First-principles data

r²SCAN gives bulk diffusion of Bi in fcc Cu (remark: this method missed its lab check) a migration energy of the Bi–vacancy pair on Cu sites of 0.91 eV.